DFT results

crystal & case & theory & remark & result \\
\hline
CH3NH2 on Ru(10-11) & - & rev-vdW-DF2 & this method missed its lab check on binding energies & harmonic free energy of adsorption at 10 Pa (200 °C) -0.19 eV; harmonic free energy of adsorption at 10 Pa (300 °C) 0.05 eV; harmonic free energy of adsorption at 10 Pa (400 °C) 0.29 eV \\
Li–Ti pair (neutral atoms, isolated) & lowest-energy electronic state found & scalar-relativistic r2SCAN & - & highest occupied orbital energy (1.3 Å apart) -3.76 eV; highest occupied orbital energy (1.4 Å apart) -3.73 eV; highest occupied orbital energy (1.5 Å apart) -3.71 eV; highest occupied orbital energy (1.6 Å apart) -3.69 eV; highest occupied orbital energy (1.8 Å apart) -3.61 eV; highest occupied orbital energy (2 Å apart) -3.39 eV \\
rutile tin dioxide & gallium-vacancy pair (Ga_Sn–V_O), lowest-energy configuration for each charge state & hybrid DFT (HSE06) & the supercell may bias an open shell's anisotropy; not checked against measurements & lowest principal value of the elastic dipole (positive if it expands the crystal) (charge +2, Fermi level at the valence band top) -18.0 eV; middle principal value of the elastic dipole (positive if it expands the crystal) (charge +2, Fermi level at the valence band top) -0.7 eV; highest principal value of the elastic dipole (positive if it expands the crystal) (charge +2, Fermi level at the valence band top) 12.9 eV \\
the reaction CH3CCH3* → CH3CCH2* + H* on Si-terminated tetragonal WSi2(112) & - & RPBE//rev-vdW-DF2 & not checked against measurements & reaction energy (each species adsorbed separately) -0.53 eV \\
complex of one indium vacancy and 3 hydrogen atoms near the a-HfO2/a-In3GaZn2O8 interface & within non-crystalline In3GaZn2O8, 3.2 Å from interface no. 1 & DFT (r2SCAN) & one site in one model; includes a wider rearrangement of the stack; not checked against measurements & binding energy (positive if bound) relative to 3 separate atoms of interstitial H 6.3 Å into the amorphous In3GaZn2O8 (Fermi level at the VBM of amorphous In3GaZn2O8) 0.81 eV \\
gas-phase ion-pair formation e⁻ + Al(allyl)2 → Al(allyl)⁺ (rearranged) + allyl⁻ + e⁻ & - & B2GP-PLYP-D3(BJ)//ωB97X-D3(BJ) & not checked against measurements & thermochemical threshold energy at 0 K 8.21 eV \\
clean Ru(0001) vs. SiOCH modelled as methylated a-SiO2 with 2.8 Si-CH3/nm² and 1.4 OH/nm² & initial uptake of (1-ethyl-1,4-cyclohexadiene)(ethylbenzene)ruthenium after the inhibitor (dimethylamino)trimethylsilane (100 Pa; a layer with a one-molecule gap in each cell wherever it stays, which leaves SiOCH with none), precursor supplied at 10 Pa & transition-state theory on r2SCAN+rVV10 (no better than guessing on published processes) & this method missed its lab check on sticking probabilities; first steps on ideal surfaces, not a film's selectivity; one patch of a glass that a learned potential made; the limits are for a further step that takes 1 s or no time; the slab may have a lower form; this approach missed its lab check on selectivity; uptake on Ru(0001) may be too high; uptake on SiOCH may be too low & lower limit of log10 of the uptake rate on Ru(0001) over that on SiOCH (150 °C) 11.9; lower limit of log10 of the uptake rate on Ru(0001) over that on SiOCH (250 °C) 10.9; lower limit of log10 of the uptake rate on Ru(0001) over that on SiOCH (350 °C) 5.9; upper limit of log10 of the uptake rate on Ru(0001) over that on SiOCH (150 °C) 14.0; upper limit of log10 of the uptake rate on Ru(0001) over that on SiOCH (250 °C) 15.0; upper limit of log10 of the uptake rate on Ru(0001) over that on SiOCH (350 °C) 14.9 \\
aqueous reaction Si(OH)F2-NHSiH3 + HF2⁻ (Si–N scission, SiN_x cluster model) & associative attack at 1 molar etchant, with 3 more water molecules included explicitly & ωB97M-V/SMD//B3LYP-D4 & this method missed its lab check & Gibbs energy of the reactant complex relative to the separated reactants (25 °C) 12.2 kJ/mol; Gibbs energy of the first transition state relative to the separated reactants (Si-F forms, 25 °C) 20.2 kJ/mol; Gibbs energy of the first intermediate relative to the separated reactants (adduct, 25 °C) -3.1 kJ/mol; Gibbs energy of the second transition state relative to the separated reactants (H transfer, 25 °C) 2.3 kJ/mol; Gibbs energy of the second intermediate relative to the separated reactants (adduct, 25 °C) -9.2 kJ/mol; Gibbs energy of the product complex relative to the separated reactants (25 °C) -50.6 kJ/mol \\